When layered hexagonal Al0.67Sc0.33N co-doped with 2.08 cat% Zn and 2.08 cat% Si, held flat (0 GPa, Al30Sc16SiZnN48 quasirandom supercell, single configuration) is calculated with HSE06 on r2SCAN+rVV10 geometries (remark: this method missed its lab check), the calculated VBM–CBM gap (counting any defect levels) is 2.91 eV.

We ran LDA on 16-formula-unit rock-salt MgO supercell with 2 Sc_Mg and 1 V_Mg (most favourable arrangement found, vanishing stress tensor, Fmm2) (remark: not checked against measurements) and found that its calculated VBM–CBM gap is 4.74 eV.

When polar orthorhombic (Pca21) HfO2 with Ce on 12.5% of the cation sites ((001) film at 0% biaxial strain, one quasi-random Hf28Ce4O64 cell, uniform polarization reversal with the polar and spacer layers swapping roles) is calculated with HSE06 on r2SCAN+rVV10 geometries, the calculated VBM–CBM gap (at the transition state) is 4.09 eV.

We ran HSE06 on r2SCAN+rVV10 geometries on Ba,Nb-codoped polar orthorhombic HfO2 (Pca2₁) with 3.12% Ba and 6.25% Nb on the cation sites (zero stress, single Hf29Nb2BaO64 SQS, homogeneous polarization switching via Pbcm, O ions crossing the cation planes) and found that its calculated VBM–CBM gap (at the transition state) is 4.53 eV.